Q: What does HSE06+D3(BJ) give for Ga3AlSe3S (P3m1)?
A: The calculated largest gap near E_F is 1.807 eV and the calculated energy separation between the highest filled and lowest empty states is 1.807 eV.

Task: estimate the HISS result for CuAg₂Sn₃Sb₃ (R3, No. 146).
Answer: mean density of states in a window of roughly ±0.4 eV centred on E_F 0.363 states/eV per atom